{"compound": "HF adsorbed on Ni-terminated δ-Ni2Si(100) (axes b < a < c)", "method": "rev-vdW-DF2", "remark": "this method missed its lab check on binding energies", "harmonic Gibbs free energy of adsorption at 10 Pa and 200 °C [eV]": 0.68, "harmonic Gibbs free energy of adsorption at 10 Pa and 300 °C [eV]": 0.87, "harmonic Gibbs free energy of adsorption at 10 Pa and 400 °C [eV]": 1.07}
{"compound": "cubic W", "space_group": "Im-3m", "system": "(7 7 -2) facet, stepped surface with (110) terraces, unreconstructed", "method": "LDA on rescaled PBEsol geometries", "remark": "not checked against measurements", "work function [eV]": 4.79}
{"compound": "gaseous TiCl3(NHMe)", "system": "name: trichloro(methylamido)titanium", "method": "binary-encounter-Bethe (BEB) theory on Hartree-Fock orbitals with an ωB97M-V threshold", "remark": "not checked against measurements; Hartree-Fock's electronic state may differ from DFT's", "maximum total ionisation cross section by electron impact [Å²]": 16.7, "position of the maximum in the electron ionisation cross-section [eV]": 75}
{"compound": "Ga-Zn-O in the amorphous phase (Ga:Zn at. ratio 1:2)", "system": "Ga atom (bonded to 4 O; 3.04 Å from the defect) at an O vacancy holding two H (charge +2; as one H on metal and a hydroxyl; the missing O was bonded to 2 Ga and 1 Zn; nearest metals Ga at 1.8 Å, Ga at 1.9 Å, Zn at 2.3 Å, Zn at 2.7 Å and Zn at 3.6 Å)", "method": "r2SCAN", "remark": "not checked against measurements; a learned potential made the glass; without the cell's charged background, about 0.2 eV higher per unit of positive charge; with the core hole its sign may differ", "Ga 1s binding energy shift in the initial-state approximation, relative to the Ga mean in the pristine film [eV]": -0.12, "initial-state ΔBE(Ga 1s) vs. the same atom without the defect [eV]": 0.35}
{"compound": "a-In–Ga–Zn–O with cation ratio In:Ga:Zn = 1:2:1", "system": "Ga atom (bonded to 5 O at 1.85 to 2.08 Å), non-defective cell, melt-quench realization 1", "method": "HSE06 on r2SCAN geometries", "remark": "such values missed their lab check; a learned potential made the glass", "⁷¹Ga NMR quadrupolar coupling parameter C_Q [MHz]": -23.4}
{"compound": "4H-SiC", "system": "ruthenium dopant on a silicon site (Ru_{Si}), polytype 4H, site Si_h, charge state 0", "method": "HSE06", "remark": "from a small supercell, whose images affect the defect strongly", "Ru self-force constant along the softest principal axis [eV/Å²]": 21.7, "middle eigenvalue of the on-site force-constant matrix of Ru [eV/Å²]": 21.7, "Ru self-force constant along the stiffest principal axis [eV/Å²]": 22.4}
{"compound": "metal-ferroelectric-metal stack of (001)-oriented P4mm KNbO3 and Pd(001) electrodes at zero bias", "system": "16 cation planes thick, ending in NbO2 below and KO above, fcc Pd strained to fit the film, abrupt single-domain model, polarized toward the top interface, reached by spontaneous reversal from the opposite polarity, planes counted from the interface that the polarization points away from", "method": "r2SCAN+rVV10", "remark": "not checked against measurements", "layer-resolved density of states at EF for cation layer 1 [per eV per cation]": 0.079, "layer-resolved density of states at EF for cation layer 2 [per eV per cation]": 0.0053, "layer-resolved density of states at EF for cation layer 3 [per eV per cation]": 0.0062, "layer-resolved density of states at EF for cation layer 4 [per eV per cation]": 0.00011, "layer-resolved density of states at EF for cation layer 5 [per eV per cation]": 0.00038, "layer-resolved density of states at EF for cation layer 6 [per eV per cation]": 3.9e-06}
{"compound": "two-atom system of uncharged Zn and Kr in free space", "system": "lowest electronic state found, relative to the separated-atom limit", "method": "scalar-relativistic ωB97M-V", "remark": "not checked against measurements", "two-body interaction energy at 2 Å separation [eV]": 3.274, "two-body interaction energy at 2.2 Å separation [eV]": 1.870, "two-body interaction energy at 2.4 Å separation [eV]": 1.086, "two-body interaction energy at 2.6 Å separation [eV]": 0.626, "two-body interaction energy at 2.8 Å separation [eV]": 0.350, "two-body interaction energy at 3 Å separation [eV]": 0.186}
{"compound": "interstitial hydrogen in amorphous indium gallium zinc oxide (In:Ga:Zn = 5:1:3)", "system": "number of atoms: 168, sample index: 4", "method": "DD-PBE0 + transition-state theory with r2SCAN prefactors", "remark": "a learned potential made the glass; the activation energy is too high, to judge by measurements", "activation energy Ea for diffusion of the defect with charge +1 between 100 and 400 °C [eV]": 1.31, "common logarithm of the pre-exponential diffusion constant D₀ in cm² s⁻¹, charge state +1, 100 to 400 °C": -2.2}
{"compound": "gas-phase formation of Co(SiH3)(CO)3 and SiH3CH2CHCH2 from Co(CH2CHCH2)(CO)3 and Si2H6 by silylation", "method": "r2SCAN-D4//ωB97X-D3(BJ)", "remark": "not checked against measurements; part of the path wasn't followed, so the barrier may be higher", "ΔH‡ (298 K, singlet path, vs. separated reactants) [kJ/mol]": 87.0}
{"compound": "Al_6 on bare Si(100)-p(2×2) featuring buckled surface dimers, no passivation", "system": "most stable cluster geometry obtained, surface reaction not included", "method": "rev-vdW-DF2", "remark": "the same calculation in r2SCAN+rVV10 missed its lab check; the flat form isn't level", "energy per atom to break the cluster up completely into isolated adatoms on the surface [eV]": 0.48, "adatom detachment energy (one atom, final state an isolated adatom) [eV]": 0.03, "energy per atom relative to the bulk metal [eV]": -0.08, "per-atom atomization energy of the supported cluster, to free atoms and the bare surface [eV]": 3.42, "E_frag (4 + 2 atoms, fragments adsorbed) [eV]": 0.28, "E_frag (3 + 3 atoms, fragments adsorbed) [eV]": -0.31}
{"compound": "the gas-phase silylation TiI4 + Si2H6 → Ti(SiH3)I3 + SiH3I", "method": "PBE0-D3(BJ)//ωB97X-D3(BJ)", "remark": "not checked against measurements", "ΔH‡ (298 K, singlet path, vs. separated reactants) [kJ/mol]": 132.3}
{"compound": "aqueous [Pb(C2O4)(H2O)3]", "system": "square pyramidal, singlet, ligand bound by 2 carboxyl O; ligand, in any protonation state: oxalate", "method": "ωB97M-V/SMD//B3LYP-D4 with 12 explicit outer waters", "total intrinsic atomic orbital (IAO) charge on the outer waters [e]": 0.00}
{"compound": "the gas-phase dissociative ionization e⁻ + MoCl3(NMe2) → MoCl2(NMe2)⁺ + Cl + 2 e⁻", "method": "ωB97M-V//ωB97X-D3(BJ)", "remark": "not checked against measurements", "Eth (thermochemical, 0 K) [eV]": 11.11}
{"compound": "clean surface of amorphous InGaZnO4", "system": "etch step *GaF2 + HF(g) → *GaF2-F + H (on 1 O) (HF splitting its H-F bond; once the site has reacted with 2 HF), 1.16 nm² supercell", "method": "ωB97M-V//r2SCAN+rVV10", "remark": "not checked against measurements; a lower path may exist; a surface atom is also pulled from its site; one patch of a glass that a learned potential made; other bonds change too; the product isn't quite the equation's", "reverse barrier [eV]": 0.66}
{"compound": "alpha-quartz SiO2", "space_group": "P3221", "system": "B on Si's site next to interstitial F, charge -1, spin 1/2, about C1 symmetry, nucleus: Si with 5 O at 1.64 to 1.84 Å, 1.84 Å from the atom with the most spin", "method": "DD-PBE0 on HSE06 geometries", "remark": "the isotropic part lacks core polarization", "isotropic hyperfine interaction with the ²⁹Si nucleus [MHz]": 68.0, "²⁹Si dipolar hyperfine coupling T (A∥ = a_iso + 2T) [MHz]": -2.35}